First-principles data

* Al4As4Ga2PSb in No. 21: LDA (remark: doubtful: it includes the strain energy of another functional's geometry) energy of mixing from GaAl2PAs2 and GaAl2SbAs2 in the I-4m2 structure 2.780 meV/atom